{"formula": "GeSi5N8", "sg": "I-4", "xc": "r²SCAN", "calculated largest spacing between adjacent energy levels near the Fermi level [eV]": 4.267, "calculated E_gap (HOMO-LUMO) [eV]": 4.267}
{"formula": "fcc Ba", "case": "(1 1 1) facet, film thickness 7.1 Å", "xc": "r²SCAN", "mean NN distance [Å]": 4.397, "height difference between the highest and lowest nuclei in the film [Å]": 3.521, "minimum distance between any two atoms [Å]": 4.397}
{"formula": "Ti3CrN4", "sg": "P4/mmm", "case": "C_N (next to 1 Cr and 5 Ti), substitution level 1/16", "xc": "r²SCAN", "substitution energy E_sub [eV]": 1.6}
{"formula": "HfTaSe4", "case": "Cl substituting for Se (next to 1 Hf and 2 Ta) in a sheet, under -3% of biaxial strain in its plane, 12.5% Cl", "xc": "PBEsol", "DOS near E_F (about ±0.4 eV) [states/eV per atom]": 0.395}